Crystal	Symmetry	System	Theory	Remark	Result
an adatom of Zr on free-standing monolayer h-BN	-	-	r2SCAN+rVV10	the electrons may not be bound; such values missed their lab check	acceptor ionization energy (-/0) 5.00 eV; CTL (0/-1) w.r.t. vacuum -1.04 eV
FeSi-type RuSi	P2_13	palladium interstitial defect	DD-RSH-CAM	an unsure finite-size correction; a lower state may be missing; spin-orbit coupling matters here, and is left out; may be too deep; less sure for a partly filled d or f shell; this method missed its lab check	acceptor ionization energy (-/0) 0.20 eV; (-/0) acceptor level below the conduction band 0.26 eV
Al4Sb3As	P-43m	interstitial Ti, an ordered alloy	r2SCAN+rVV10 with HSE06 band edges	a lower state may be missing; spin-orbit coupling matters here, and is left out; less sure for a partly filled d or f shell	(+/2+) double donor level above the valence band 0.38 eV; (+/2+) double donor level below the conduction band 1.05 eV
scandium aluminum nitride ScAl7N8	Cm	aluminum-site potassium, ordered compound, not a random alloy, Wyckoff site 2a, 4 × N at d_avg = 1.91 Å	r2SCAN with HSE06 band edges + a polaron self-interaction correction	a lower state may be missing; the host's gap may be too narrow	(2-/-) double acceptor level above the valence band 2.46 eV; (2-/-) double acceptor level below the conduction band 2.88 eV
magnesium oxide MgO	Fm-3m	magnesium-site palladium, total magnetic moment 0 μB for q = +2 and 1 μB for q = +1	DFT-HSE06	-	(+/2+) double donor level above the valence band 1.73 eV; (+/2+) double donor level below the conduction band 4.81 eV
indium gallium zinc oxide InGaZnO4	P2/m	complex formed by indium-site tungsten and indium-site tin, ordered cation sublattice, on the In site of 6 O neighbours (2.19 Å mean bond length) and the In site of 6 O neighbours (2.19 Å mean bond length), net spin 1 μB at +3, 2 μB at +2, in a metastable state at +2	DD-r2SCAN	the pair isn't bound at some charges	(2+/3+) triple donor level above the valence band 2.85 eV; (2+/3+) triple donor level below the conduction band 1.23 eV
diamond-cubic Ge	Fd-3m	complex formed by a nitrogen substitutional and a carbon substitutional, most stable configuration of each charge state	DFT-r2SCAN	-	(2-/-) double acceptor level above the valence band 0.27 eV; pressure coefficient of ε(-1/-2) − E_V 143 meV/GPa; pressure coefficient of E_C − ε(-1/-2) -96 meV/GPa
anatase TiO2	I41/amd	Fe on Ti's site, net spin 4 μB at charge 0 and 5 μB at charge -1	HISS	this method missed its lab check	acceptor ionization energy (-/0) 1.25 eV; (-/0) acceptor level below the conduction band 3.22 eV
indium aluminum phosphide InAl3P4	P-43m	indium-site strontium, alloy with ordered site occupancies	r2SCAN with HSE06 band edges + a polaron self-interaction correction	the host's gap may be too narrow; this method missed its lab check	acceptor ionization energy (-/0) 0.80 eV; (-/0) acceptor level below the conduction band 1.61 eV
magnesium zinc selenide MgZn7Se8	F-43m	selenium-site carbon, ordered-alloy host, Wyckoff position 16e, coordinated by 3 Zn and 1 Mg (mean bond length 2.47 Å)	DD-RSH-CAM	-	acceptor ionization energy (-/0) 1.05 eV; (-/0) acceptor level below the conduction band 2.16 eV; (2-/-) double acceptor level above the valence band 2.30 eV; (2-/-) double acceptor level below the conduction band 0.90 eV
cubic diamond (C)	-	iodine substitutional	DFT-HSE06	the host's gap may be too narrow; not converged with the cell's size	(2+/3+) triple donor level above the valence band 0.81 eV; (2+/3+) triple donor level below the conduction band 4.49 eV; (+/2+) double donor level above the valence band 1.92 eV; (+/2+) double donor level below the conduction band 3.38 eV
monoclinic Ga2O3	-	complex formed by gallium-site lithium and gallium-site hafnium, most stable configuration of each charge state	DFT-HSE06	its two charges lie on unlike sites or axes; not checked against measurements	(0/+) donor level above the valence band 0.86 eV; pressure coefficient of ε(+1/0) − E_V 3 meV/GPa; pressure coefficient of E_C − ε(+1/0) 43 meV/GPa
Al2SbAs	P-4m2	Ir on Al's site, an ordered alloy	DD-RSH-CAM	spin-orbit coupling matters here, and is left out; less sure for a partly filled d or f shell	(0/+) donor level above the valence band 0.29 eV; donor ionization energy (0/+) 1.13 eV; acceptor ionization energy (-/0) 1.20 eV; (-/0) acceptor level below the conduction band 0.22 eV
indium aluminum nitride InAl7N8	Cm	aluminum-site strontium, ordered compound, not a random alloy, Wyckoff site 2a, 4 × N at d_avg = 1.91 Å	DD-RSH-CAM	a charge may not be stable; this method missed its lab check	(+/2+) double donor level above the valence band 0.54 eV; (+/2+) double donor level below the conduction band 4.68 eV; (0/+) donor level above the valence band 1.11 eV; donor ionization energy (0/+) 4.11 eV; acceptor ionization energy (-/0) 1.69 eV; (-/0) acceptor level below the conduction band 3.52 eV
low quartz (SiO2)	-	silicon-site silver, M_tot = 1 μ_B at q = -2, M_tot = 0 μ_B at q = -3, metastable state at q = -3	DFT-HSE06	an unsure charge correction	(3-/2-) triple acceptor level above the valence band 6.22 eV; (3-/2-) triple acceptor level below the conduction band 1.60 eV
ZnTe	F-43m	vacancy of Zn next to a vacancy of Zn, in its lowest form at each charge	DFT-HSE06	the pair may not be bound; not checked against measurements	(4-/3-) transition level above the valence band 1.74 eV
Ag atom inserted into amorphous HfO2	-	cell average, taking the minimum-energy configuration from each cell	PBEsol on r2SCAN geometries	not checked against measurements; a learned potential made the glass; charge or spin leaves the guest in some cells	(+/2+) double donor level above the valence band 0.10 eV
hexagonal GeO2	-	gold interstitial defect	DD-RSH-CAM	a lower state may be missing; spin-orbit coupling matters here, and is left out; less sure for a partly filled d or f shell; the host's gap may be too wide; this method missed its lab check	(+/2+) double donor level above the valence band 2.81 eV; (+/2+) double donor level below the conduction band 5.57 eV; (-/+) transition level above the valence band 6.36 eV; (-/+) transition level below the conduction band 2.01 eV
Sb-for-Hf substitution in a freestanding 1T-phase HfS2 monolayer	-	-	r2SCAN+rVV10 with spin–orbit coupling	such values missed their lab check	(0/+) donor level above the valence band 0.38 eV; donor ionization energy (0/+) 1.18 eV; CTL (+1/0) w.r.t. vacuum -6.26 eV; acceptor ionization energy (-/0) 0.66 eV; (-/0) acceptor level below the conduction band 0.90 eV; CTL (0/-1) w.r.t. vacuum -5.98 eV
Co atom inserted into amorphous TeO2	-	cell average, taking the minimum-energy configuration from each cell	PBEsol on r2SCAN geometries	not checked against measurements; a learned potential made the glass	(2+/3+) triple donor level above the valence band 0.82 eV
alpha-GaN	-	complex formed by nitrogen-site arsenic and nitrogen-site arsenic, total magnetic moment 1 μB for q = +1 and 0 μB for q = 0	DD-r2SCAN	-	(0/+) donor level above the valence band 1.43 eV; donor ionization energy (0/+) 2.26 eV
dysprosium oxide Dy2O3	Ia-3	argon interstitial defect	DFT-HSE06	the carriers may be the host's own; a lower state may be missing; the host's gap may be too narrow; this method missed its lab check; 4f levels left out	acceptor ionization energy (-/0) 5.24 eV; (-/0) acceptor level below the conduction band 0.22 eV
cubic Y2O3	-	yttrium-site antimony, Y site type: 6 × O at mean 2.28 Å, spin polarization 0 μB at q = +2 and 1 μB at q = +1	DFT-HSE06	one charge is never the lowest (negative U)	(+/2+) double donor level above the valence band 3.66 eV; (+/2+) double donor level below the conduction band 2.00 eV
alpha-Al2O3	R-3c	complex formed by a copper interstitial defect and aluminum-site calcium, most stable configuration of each charge state	DFT-r2SCAN	not checked against measurements	(0/+) donor level above the valence band 2.39 eV; pressure coefficient of ε(+1/0) − E_V -8 meV/GPa; pressure coefficient of E_C − ε(+1/0) 57 meV/GPa